Simulation summary

Task: estimate the optPBE-vdW result for CdAgCr₄Se₈ (F4̄3m, No. 216).
Answer: net magnetization 0.79 μB/atom

Task: estimate the HSE12s result for CrVB₄ (Pmma, No. 51).
Answer: net magnetization 0.47 μB/atom

Task: estimate the HSE06 hybrid DFT result for CuFeBr2I2 (P1) (-1% biaxial strain in the (001) plane).
Answer: net magnetization 0.00 μB/atom

Task: estimate the r2SCAN meta-GGA result for Sn₃Np (Pm3̄m, No. 221).
Answer: net magnetization 0.00 μB/atom

Task: estimate the rVV10 result for NiCO5 (P1) (spins 90° spiral).
Answer: net magnetization 0.00 μB/atom

Task: estimate the TPSS result for ReHfSnS₆ (P3m1, No. 156).
Answer: net magnetization 0.10 μB/atom

Task: estimate the HISS result for Mg7CuO8 (P4/mmm).
Answer: net magnetization 0.06 μB/atom

Task: estimate the SOGGA result for FePdNi3 (Cmcm).
Answer: net magnetization 1.01 μB/atom